Computed values

BaSr3P2Br2 (Cm) | r²SCAN+rVV10 | main component Vzz of the EFG tensor at Ba 3.38 ×10²¹ V/m² | η of the EFG at Ba 0.66 | absolute value of the nuclear quadrupole coupling constant of barium 19.3 MHz | maximum barium nuclear quadrupole resonance (NQR) frequency 10.3 MHz
triclinic CuFeBr3Cl (P1) | r²SCAN+U+rVV10 | main component Vzz of the EFG tensor at Cu -1.26 ×10²¹ V/m² | η of the EFG at Cu 0.40 | absolute value of the nuclear quadrupole coupling constant of copper 6.71 MHz | maximum copper nuclear quadrupole resonance (NQR) frequency 3.44 MHz | main component Vzz of the EFG tensor at Fe 1.35 ×10²¹ V/m² | η of the EFG at Fe 0.35
kyawthuite (BiSbO4) | DFT (r2SCAN) | main component Vzz of the EFG tensor at Bi -48.5 ×10²¹ V/m² | η of the EFG at Bi 0.09 | absolute value of the nuclear quadrupole coupling constant of bismuth 495 MHz | maximum bismuth nuclear quadrupole resonance (NQR) frequency 82.5 MHz | main component Vzz of the EFG tensor at Sb -3.88 ×10²¹ V/m² | η of the EFG at Sb 0.34
monoclinic Rb2TiI4Cl2 (C2/m) | r²SCAN+rVV10 | main component Vzz of the EFG tensor at Cl 7.45 ×10²¹ V/m² | η of the EFG at Cl 0.24 | absolute value of the nuclear quadrupole coupling constant of chlorine 14.7 MHz | maximum chlorine nuclear quadrupole resonance (NQR) frequency 7.43 MHz
tetragonal SrRhGa6 (P4/mmm) | DFT (r2SCAN) | main component Vzz of the EFG tensor at Sr 3.37 ×10²¹ V/m² | η of the EFG at Sr 0.00 | absolute value of the nuclear quadrupole coupling constant of strontium 24.8 MHz | maximum strontium nuclear quadrupole resonance (NQR) frequency 4.14 MHz
triclinic CuNiSe2 (P-1) | DFT (r2SCAN) | main component Vzz of the EFG tensor at Cu -2.02 ×10²¹ V/m² | η of the EFG at Cu 0.17 | absolute value of the nuclear quadrupole coupling constant of copper 10.7 MHz | maximum copper nuclear quadrupole resonance (NQR) frequency 5.39 MHz | main component Vzz of the EFG tensor at Ni -5.63 ×10²¹ V/m² | η of the EFG at Ni 0.51
orthorhombic CaFeSi (Cmme) | r²SCAN+rVV10 | main component Vzz of the EFG tensor at Ca 0.15 ×10²¹ V/m² | η of the EFG at Ca 0.95 | absolute value of the nuclear quadrupole coupling constant of calcium 0.144 MHz | maximum calcium nuclear quadrupole resonance (NQR) frequency 0.028 MHz | main component Vzz of the EFG tensor at Fe 1.45 ×10²¹ V/m² | η of the EFG at Fe 0.83
trigonal TlAgCeF6 (P-31c) | DFT (r2SCAN) | main component Vzz of the EFG tensor at F -2.74 ×10²¹ V/m² | η of the EFG at F 0.26
orthorhombic Ti6InBi (Amm2) | DFT (r2SCAN) | main component Vzz of the EFG tensor at In 1.83 ×10²¹ V/m² | η of the EFG at In 0.79 | absolute value of the nuclear quadrupole coupling constant of indium 34.2 MHz | maximum indium nuclear quadrupole resonance (NQR) frequency 5.40 MHz | main component Vzz of the EFG tensor at Bi 7.15 ×10²¹ V/m² | η of the EFG at Bi 0.05
V5Rh6Ge (Immm) | DFT (r2SCAN) | main component Vzz of the EFG tensor at Ge -1.74 ×10²¹ V/m² | η of the EFG at Ge 0.80 | absolute value of the nuclear quadrupole coupling constant of germanium 8.23 MHz | maximum germanium nuclear quadrupole resonance (NQR) frequency 1.30 MHz
triclinic C4H10NO5P (P-1) | r²SCAN+rVV10 | main component Vzz of the EFG tensor at P -4.68 ×10²¹ V/m² | η of the EFG at P 0.09 | main component Vzz of the EFG tensor at N -7.42 ×10²¹ V/m² | η of the EFG at N 0.44 | absolute value of the nuclear quadrupole coupling constant of nitrogen 3.67 MHz | maximum nitrogen nuclear quadrupole resonance (NQR) frequency 3.16 MHz
orthorhombic BaY2GeN4 (Cmcm) | DFT (r2SCAN) | main component Vzz of the EFG tensor at Ba 13.5 ×10²¹ V/m² | η of the EFG at Ba 0.26 | absolute value of the nuclear quadrupole coupling constant of barium 77.2 MHz | maximum barium nuclear quadrupole resonance (NQR) frequency 39.1 MHz | main component Vzz of the EFG tensor at Y 4.69 ×10²¹ V/m² | η of the EFG at Y 0.37
orthorhombic La2InSn (Amm2) | DFT (r2SCAN) | main component Vzz of the EFG tensor at In -11.1 ×10²¹ V/m² | η of the EFG at In 0.78 | absolute value of the nuclear quadrupole coupling constant of indium 207 MHz | maximum indium nuclear quadrupole resonance (NQR) frequency 32.7 MHz | main component Vzz of the EFG tensor at Sn -9.90 ×10²¹ V/m² | η of the EFG at Sn 0.55
rhombohedral TlBa2InI6 (R3) | r²SCAN+rVV10 | main component Vzz of the EFG tensor at Tl 2.08 ×10²¹ V/m² | η of the EFG at Tl 0.00 | main component Vzz of the EFG tensor at In 0.65 ×10²¹ V/m² | η of the EFG at In 0.00 | absolute value of the nuclear quadrupole coupling constant of indium 12.1 MHz | maximum indium nuclear quadrupole resonance (NQR) frequency 2.01 MHz
Ba2ScAg3Sb4 (P-4m2) | r²SCAN+rVV10 | main component Vzz of the EFG tensor at Ba 0.69 ×10²¹ V/m² | η of the EFG at Ba 0.71 | absolute value of the nuclear quadrupole coupling constant of barium 3.96 MHz | maximum barium nuclear quadrupole resonance (NQR) frequency 2.14 MHz | main component Vzz of the EFG tensor at Sc -0.01 ×10²¹ V/m²
TiCoNiRh (Pmmm) | DFT (r2SCAN) | main component Vzz of the EFG tensor at Rh -6.31 ×10²¹ V/m² | η of the EFG at Rh 0.27